Simulation summary

CrMo3C2N2 in P-6m2 was studied in r2SCAN, where its density of states within about 0.4 eV of the Fermi level equals 0.396 states/eV per atom.

a (100)-oriented γ-N5P3 surface (film 6.5 angstroms in thickness) was studied in SevenNet-0 (machine-learned potential), where its surface energy equals 2.50 J/m2.

Neutral B_i in 2H-NbS2 (24-atom supercell, Nb-rich conditions) was studied in PET-MAD-S 1.6 (machine-learned potential) (remark: doubtful: it includes the strain energy of another functional's geometry), where its formation energy equals -0.18 eV.

TaNbO5 in Pmc21 was studied in r2SCAN (remark: doubtful: it includes the strain energy of another functional's geometry), where its energy of mixing from Ta2O5 and Nb2O5 in the Pbam structure equals 1.732 meV/atom.